{"compound": "Hf3ZrO8", "space_group": "Pmm2", "system": "point defect V_Hf^{×} (site 1 of 2), 24-atom simulation cell, with respect to the elemental phases", "method": "PBE", "formation energy [eV]": 15.9}
{"compound": "AgInI4", "space_group": "P2/m", "system": "point defect H_i^{×}, 24-atom simulation cell, with respect to the elemental phases", "method": "vdW-DF-cx", "remark": "doubtful: it includes the strain energy of another functional's geometry", "formation energy [eV]": 1.0}
{"compound": "InGaAsP", "space_group": "Pmm2", "system": "point defect V_P^{×} (next to 4 Ga), 24-atom simulation cell, with respect to the elemental phases", "method": "PET-OMat-S (machine-learned potential)", "formation energy [eV]": 2.5}
{"compound": "Ga3AlN4", "space_group": "P-43m", "system": "point defect Ga_Al^{×}, 32-atom simulation cell, with respect to the elemental phases", "method": "WC", "remark": "doubtful: it includes the strain energy of another functional's geometry", "formation energy [eV]": 1.9}
{"compound": "H2CdGeO4", "space_group": "Pm", "system": "point defect V_Cd^{×}, 32-atom simulation cell, with respect to the elemental phases", "method": "MACE-MPA-0+D3(BJ) (machine-learned potential)", "formation energy [eV]": 3.9}
{"compound": "MoFe2Al", "space_group": "I4/mmm", "system": "point defect V_Al^{×}, 32-atom simulation cell, with respect to the elemental phases", "method": "SevenNet-l3i5 (machine-learned potential)", "remark": "doubtful", "formation energy [eV]": 2.7}
{"compound": "ditungsten carbide (W2C)", "space_group": "Pbcn", "system": "point defect N_i^{×}, supercell size: 24 atoms, chemical potential limit: W-rich", "method": "PBE", "formation energy [eV]": 1.4}
{"compound": "wurtzite zinc sulphide", "system": "point defect F_i^{×}, supercell size: 36 atoms, chemical potential limit: Zn-rich", "method": "PBE", "formation energy [eV]": -0.6}
{"compound": "GaAlAs2", "space_group": "P1", "system": "point defect V_Ga^{×} (site 2 of 3), 24-atom simulation cell, with respect to the elemental phases", "method": "PET-OMAD-S (machine-learned potential)", "formation energy [eV]": 3.3}
{"compound": "In3GaP2As2", "space_group": "Amm2", "system": "point defect Ga_In^{×} (site 2 of 2), 32-atom simulation cell, with respect to the elemental phases", "method": "PET-OMat-S (machine-learned potential)", "formation energy [eV]": -0.2}
{"compound": "ScGa3O6", "space_group": "P-3m1", "system": "point defect Ga_i^{×}, 30-atom simulation cell, with respect to the elemental phases", "method": "SevenNet-0 (machine-learned potential)", "formation energy [eV]": 3.7}
{"compound": "cadmium selenide (CdSe)", "space_group": "Cmc21", "system": "point defect V_Se^{×}, -0.8% biaxial (11-20) strain, 32-atom supercell, Cd-rich conditions", "method": "PBE", "remark": "doubtful: it includes the strain energy of another functional's geometry", "formation energy [eV]": 0.7}